DFT results

At the r²SCAN level, MgHfAl₂ (space group P4/mmm) shows a lattice constant a of 4.194 Å and a lattice constant c of 4.075 Å. At the r²SCAN level, arsenic replacing sulfur (As_S) in Ti₄C₂SSe (space group P6̄m2) (substituted fraction x = 1/4) shows a lattice constant a of 3.237 Å, a lattice constant c of 11.49 Å, a mean distance from the doped site to its 6 nearest neighbours of 2.545 Å and a change in volume per atom of 0.819 %. At the r²SCAN level, Nb substituting for Zr in ZrSiC2 (space group P3m1) (1 in 9) shows a lattice constant a of 3.361 Å, a lattice constant c of 5.410 Å, a mean distance from the doped site to its 4 nearest neighbours of 2.046 Å and a change in volume per atom of -0.971 %. At the HSE06+D3 level, BiTeO3I (space group P21/c) shows a lattice constant a of 9.258 Å, a lattice constant b of 7.130 Å and a lattice constant c of 8.020 Å. According to r²SCAN, indium replacing molybdenum (In_Mo) in beta-MoB₂ (space group R3̄m) (with 12.5% indium) has a lattice constant a of 3.025 Å, a lattice constant c of 21.27 Å, a mean distance from the doped site to its 10 nearest neighbours of 2.473 Å and a change in volume per atom of 2.665 %. At the r²SCAN level, iridium replacing platinum (Ir_Pt) (next to 8 Cu and 4 Mo) in Mo₃Pt₂Cu₃ (space group P4̄m2) (substituted fraction x = 1/8) shows a lattice constant a of 3.878 Å, a lattice constant c of 7.471 Å, a mean distance from the doped site to its 12 nearest neighbours of 2.691 Å and a change in volume per atom of -0.260 %. According to r²SCAN, SrCa2O3 (space group P-3m1) has a lattice constant a of 3.483 Å and a lattice constant c of 8.556 Å. At the r²SCAN level, tantalum replacing calcium (Ta_Ca) (11-fold site) in Ca₂AuGe₂ (space group C2/m) (substituted fraction x = 1/12) shows a lattice constant a of 10.64 Å, a lattice constant b of 4.443 Å, a lattice constant c of 10.69 Å, a mean distance from the doped site to its 11 nearest neighbours of 3.030 Å and a change in volume per atom of -1.856 %. According to r²SCAN, ordered Ge₀.₅₆₂₅Si₀.₄₃₇₅ (space group P3m1) has a lattice constant a of 3.924 Å and a lattice constant c of 25.78 Å. At the r²SCAN level, In₂GaP₃ (space group Cm) shows a lattice constant a of 15.06 Å, a lattice constant b of 4.056 Å and a lattice constant c of 9.738 Å. At the r²SCAN level, lutetium replacing platinum (Lu_Pt) (site 2 of 3) in tetragonal Pt₃Al (space group P4/mbm) (substituted fraction x = 1/24) shows a lattice constant a of 5.484 Å, a lattice constant c of 7.995 Å, a mean distance from the doped site to its 13 nearest neighbours of 2.883 Å and a change in volume per atom of 1.935 %. According to r²SCAN, face-centered cubic Co has a lattice constant a of 3.515 Å. In the lab, Co (Fm-3m) shows a = 3.561 Å (cubic). At the r²SCAN level, ordered BaIn₃.₅Al₀.₅ (space group P4̄m2) shows a lattice constant a of 4.947 Å and a lattice constant c of 12.04 Å. According to r²SCAN, TiNi₂Si₆ (space group P3̄m1) has a lattice constant a of 3.698 Å and a lattice constant c of 10.70 Å. According to r²SCAN, Zn substituting for Cd in Ba2CdH6 (space group I4/mmm) (1 in 5) has a lattice constant a of 4.282 Å, a lattice constant c of 14.65 Å and a change in volume per atom of 0.418 %. According to r²SCAN, Fe₁₃Ir₃ (space group P4/mmm) has a lattice constant a of 5.849 Å and a lattice constant c of 5.833 Å. According to r²SCAN, arsenic replacing silicon (As_Si) (next to 1 C) in Si₃C (space group P3̄m1) (with 4.17% arsenic) has a lattice constant a of 3.430 Å, a lattice constant c of 11.68 Å, a mean distance from the doped site to its nearest neighbour of 2.019 Å and a change in volume per atom of 1.084 %. At the r²SCAN level, Ba₂PtSi (space group Amm2) shows a lattice constant a of 4.521 Å, a lattice constant b of 5.132 Å and a lattice constant c of 10.83 Å. At the r²SCAN level, BaNb₄O₆ (space group P4/mmm) shows a lattice constant a of 4.192 Å, a lattice constant c of 8.213 Å, a density of 6.962 g/cm³, a mean distance to the nearest neighbour of 2.165 Å and a mean distance from Nb to its 4 nearest neighbours of 2.099 Å. Experimentally, it has a = 4.182, c = 8.213 Å (X-ray diffraction). According to HSE, bismuth replacing arsenic (Bi_As) in B3 AlAs (with 12.5% bismuth) has a lattice constant a of 5.764 Å, a mean distance from the doped site to its 4 nearest neighbours of 2.624 Å and a change in volume per atom of 4.378 %. According to r²SCAN, La₂AuSb₄ (space group P4̄m2) has a lattice constant a of 4.504 Å and a lattice constant c of 10.09 Å. At the GGA-PBEsol level, iron replacing manganese (Fe_Mn) in Ba₂CaMnO₆ (space group Fm3̄m) (substituted fraction x = 1/4) shows a lattice constant a of 8.139 Å, a mean distance from the doped site to its 6 nearest neighbours of 1.848 Å and a change in volume per atom of 0.149 %. According to r²SCAN, Nb₈Pd (space group I4/mmm) has a lattice constant a of 9.733 Å and a lattice constant c of 3.357 Å. At the r²SCAN level, Y substituting for La in orthorhombic LaInO3 (space group Pnma) (1 in 8) shows a lattice constant a of 5.936 Å, a lattice constant b of 8.236 Å, a lattice constant c of 5.704 Å, a mean distance from the doped site to its 8 nearest neighbours of 2.541 Å and a change in volume per atom of -0.942 %.